| compound | space group | system | method | remark | result |
|---|---|---|---|---|---|
| CoNi2Cu | P2/m | - | MACE-MPA-0 (machine-learned potential) | - | volume 11.2 Å³ per atom |
| TaAsF | P3m1 | - | PBE+D3(BJ) | doubtful | lattice constant c 6.642 Å |
| trigonal Al1 As1 Ga1 P1 | P3m1, No. 156 | +1% biaxial strain in the (0001) plane | GW (G0W0@PBE) | - | theoretical band gap 1.76 eV |
| LiIn3 | Pm-3m | on the lattice of YIn3 | GGA-PBE | doubtful | density of states within about 0.2 eV of the Fermi level 0.497 states/eV per atom; mean Fermi velocity 10.11 10⁵ m/s |